At the DFT (r2SCAN) level, CuSbTe (C2/c, no. 15) shows a density of 6.759 g/cm³, a mean distance to the nearest neighbour of 2.599 Å, a β of the conventional cell of 107.6 ° and a mean distance from the Cu site to its 6 nearest neighbours of 2.796 Å.
At the DFT (r2SCAN) level, Hf2V3Pt (R-3m, no. 166) shows a density of states within about 0.2 eV of the Fermi level of 0.779 states/eV per atom, a Drude plasma energy (mean over directions) of 3.212 eV, a Drude plasma energy (in the basal plane) of 3.485 eV, a Drude plasma energy (along c) of 2.582 eV, a resistivity times mean free path, ρλ (mean over directions) of 13.96 10⁻¹⁶ Ω m² and a resistivity times mean free path, ρλ (in the basal plane) of 12.21 10⁻¹⁶ Ω m².
According to optB88-vdW, Ba2SbZnN (P4/mmm, no. 123) has a shear modulus (Hill average) of 24.27 GPa, a Young's modulus (Hill average) of 61.82 GPa, an elastic constant C11 of 88.61 GPa, an elastic constant C12 of 20.28 GPa, an elastic constant C13 of 24.68 GPa and an elastic constant C33 of 93.11 GPa.
According to SevenNet-l3i5 (machine-learned potential), SrAg5Cd (I-4m2, no. 119) has a shear modulus (Hill average) of 15.56 GPa, a Young's modulus (Hill average) of 42.96 GPa, an elastic constant C11 of 78.26 GPa, an elastic constant C12 of 55.72 GPa, an elastic constant C13 of 42.92 GPa and an elastic constant C33 of 99.84 GPa.